[HSE] near-interface oxygen vacancy in a-ZrO₂/a-Al₂O₃, 0.6 Å into the amorphous ZrO2 from interface 1 (remark: one site in one model; this method missed its lab check): +1/0 trap level above the valence band edge of amorphous ZrO₂ = 4.02 eV